DFT results

PBE0-D3(BJ) on r2SCAN+rVV10 geometries run on non-crystalline SiOCN with 11 atom % H (represented by Si40O40N18C10H14), reaction Si-O + H2O → Si-OH + H-O of one molecule with one Si-O bond, at one 1.62 Å bond picked as typical, with the attacked Si bonded to 3 O and 1 N, and the leaving O to 2 Si at an angle of 120° to the bond (remark: barely checked against measurements; the glass is a bond-switching model; probably about 0.2 eV too low, to judge by coupled cluster on molecules; the attacked bond doesn't fully break) finished: energy of the transition state with respect to the separated reactants (free molecule and glass) = 1.68 eV, Ea (from the molecule's lowest state next to the bond) = 2.27 eV
optB88-vdW//r2SCAN+rVV10 run on bare Ru(0001) surface, reaction Ru(tmm)(CO)3 → Ru(tmm)(CO)2* + CO* (Ru(tmm)(CO)3 = tricarbonyl(trimethylenemethane)ruthenium) at a full inhibitor layer of 1-hexyne (bound by BuCCH → C6H9* + ½ H2; 6.3 per nm²), 1.57 nm² cell (remark: not checked against measurements; from a constrained structure, not a true saddle) finished: apparent activation energy relative to the separated reactants = 7.37 eV, activation energy from the adsorbed state = 7.87 eV, transition-state energy difference between the inhibited and uninhibited surfaces (inhibited − uninhibited, each at its best site) = 10.52 eV
r2SCAN+rVV10 run on amorphous HfO2 with 6.7 OH per nm², reaction O-H* + HfCl4 → O-HfCl3* + HCl at a full inhibitor layer of hexanethiol (bound by HexSH + OH* → C6H13S* + H2O; 4.2 per nm²), less one molecule per cell,, 1.19 nm² cell (remark: not checked against measurements; a higher saddle may lie on the way; an unconfirmed saddle; one patch of a glass that a learned potential made) finished: apparent activation energy relative to the separated reactants = -1.18 eV, activation energy from the adsorbed state = 0.74 eV, transition-state energy difference between the inhibited and uninhibited surfaces (inhibited − uninhibited, each at its best site) = 0.47 eV
optB88-vdW//r2SCAN+rVV10 run on TiN(100) (clean surface), reaction [C5H7O2]* + Ru(tmm)(CO)3 → [C5H7O2]Ru(tmm)(CO)2* + CO (Ru(tmm)(CO)3 = tricarbonyl(trimethylenemethane)ruthenium) at a full inhibitor layer of acetylacetone (enol) (bound by Hacac → C5H7O2* + ½ H2; 3.4 per nm²), 1.78 nm² cell (remark: not checked against measurements; from a constrained structure, not a true saddle) finished: apparent activation energy relative to the separated reactants = 4.68 eV
optB88-vdW//r2SCAN+rVV10 run on bare Cu(111), reaction [C4H10O3P]* + HfCp(NMe2)3 → NMe2* + [C4H10O3P]Hf(C5H5)(NMe2)2* (HfCp(NMe2)3 = (cyclopentadienyl)tris(dimethylamido)hafnium) at a full inhibitor layer of butylphosphonic acid (bound by BuPO3H2 → PC4H10O3* + ½ H2; 5.4 per nm²), 1.48 nm² cell (remark: not checked against measurements; a higher saddle may lie on the way; a surface atom is drawn up, over an unknown barrier; an inhibitor lifts off the surface, over an unknown barrier; from a constrained structure, not a true saddle; the true top may be higher) finished: apparent activation energy relative to the separated reactants = 0.01 eV, activation energy from the adsorbed state = 0.79 eV
ωB97M-V//r2SCAN+rVV10 run on SiOCH model surface of methylated a-SiO2 (2.8 Si-CH3/nm², 1.4 OH/nm²), reaction Ru(tmm)(CO)3 → Ru(tmm)(CO)2* + CO (Ru(tmm)(CO)3 = tricarbonyl(trimethylenemethane)ruthenium) at a full inhibitor layer of 1,3-dimethylimidazol-2-ylidene (bound by IMe + H* → C5H9N2*; 0.7 per nm²), 1.45 nm² cell (remark: not checked against measurements; an unconfirmed saddle; one patch of a glass that a learned potential made; the slab may have a lower form) finished: apparent activation energy relative to the separated reactants = 1.07 eV, activation energy from the adsorbed state = 1.66 eV, transition-state energy difference between the inhibited and uninhibited surfaces (inhibited − uninhibited, each at its best site) = -0.04 eV
r2SCAN+rVV10 run on bare W(110) surface, reaction Mo(NtBu)2(NMe2)2 → Mo(NtBu)2(NMe2)* + NMe2* (Mo(NtBu)2(NMe2)2 = bis(tert-butylimido)bis(dimethylamido)molybdenum) at a full inhibitor layer of 3-hexyne (bound by hexyne → C6H9* + ½ H2; 3.4 per nm²), 1.48 nm² cell (remark: not checked against measurements; a higher saddle may lie on the way) finished: apparent activation energy relative to the separated reactants = 3.25 eV, activation energy from the adsorbed state = 4.10 eV, transition-state energy difference between the inhibited and uninhibited surfaces (inhibited − uninhibited, each at its best site) = 8.69 eV
HSE06-D3(BJ)//r2SCAN+rVV10 run on a-Al2O3 with an OH site density of 7.2 sites/nm², reaction [C4H12NSi]* + Mo(CO)6 → [C4H12NSi]Mo(CO)5* + CO at a full inhibitor layer of bis(dimethylamino)dimethylsilane (bound by SiMe2(NMe2)2 + H* → SiC4H12N* + C2H7N; 1.8 per nm²), less one molecule per cell,, 1.11 nm² cell (remark: not checked against measurements; one patch of a glass that a learned potential made; the slab has a lower form) finished: apparent activation energy relative to the separated reactants = 0.82 eV, activation energy from the adsorbed state = 1.69 eV, ΔE, separated reactants → adsorbed products = 0.15 eV, energy of the separated products relative to the separated reactants = 0.24 eV
optB88-vdW//r2SCAN+rVV10 run on a-Si3N4 with 4.3 NH2/nm² and 4.3 NH/nm², reaction N-H* + HfCp2Me2 → N-Hf(C5H5)2Me* + CH4 (HfCp2Me2 = bis(cyclopentadienyl)dimethylhafnium) at a full inhibitor layer of acetic acid (bound by AcOH + NH2* → C2H3O2* + NH3; 4.3 per nm²), less one molecule per cell,, 1.16 nm² cell (remark: not checked against measurements; its edge-sharing tetrahedra may be unusually reactive; one patch of a glass that a learned potential made; the slab has a lower form) finished: apparent activation energy relative to the separated reactants = 0.51 eV, activation energy from the adsorbed state = 1.64 eV, transition-state energy difference between the inhibited and uninhibited surfaces (inhibited − uninhibited, each at its best site) = 0.55 eV, ΔE, separated reactants → adsorbed products = -1.63 eV, energy of the separated products relative to the separated reactants = -1.40 eV
rev-vdW-DF2 on r2SCAN+rVV10 geometries run on amorphous ZrO2, reaction Zr-O + H2 → Zr-H + H-O of one molecule with one Zr-O bond, at one 2.07 Å bond picked for a low transition state, with the attacked Zr bonded to 6 O, and the leaving O to 3 Zr at angles of 126° and 129° to the bond (remark: barely checked against measurements; a learned potential made the glass; other bonds change too; probably about 0.2 eV too low, to judge by coupled cluster on molecules; the search is unsure in glasses with a metal; the attacked bond doesn't fully break; a higher saddle may lie on the way) finished: energy of the transition state with respect to the separated reactants (free molecule and glass) = 0.92 eV, Ea (from the molecule's lowest state next to the bond) = 0.37 eV
r2SCAN on r2SCAN+rVV10 geometries run on Na2Si2O5 in the amorphous state, reaction Si-O + H2O → Si-OH + H-O of one molecule with one Si-O bond, at one 1.56 Å bond picked as typical, with the attacked Si bonded to 4 O, and the leaving O to 1 Si and 3 Na at angles of 112°, 113° and 144° to the bond (remark: barely checked against measurements; a learned potential made the glass; other bonds change too; probably about 0.2 eV too low, to judge by coupled cluster on molecules; the search is unsure in glasses with a metal; the attacked bond doesn't fully break; includes a lasting rearrangement of the glass) finished: energy of the transition state with respect to the separated reactants (free molecule and glass) = 1.23 eV
r2SCAN+rVV10 run on bare Mo(110) surface, reaction [C4H10O3P]* + Mo(cht)(CO)3 → [C4H10O3P]Mo(cht)(CO)2* + CO (Mo(cht)(CO)3 = tricarbonyl(cycloheptatriene)molybdenum) at a full inhibitor layer of butylphosphonic acid (bound by BuPO3H2 → PC4H10O3* + ½ H2; 5.9 per nm²), 1.54 nm² cell (remark: not checked against measurements; from a constrained structure, not a true saddle) finished: apparent activation energy relative to the separated reactants = 6.72 eV, activation energy from the adsorbed state = 7.21 eV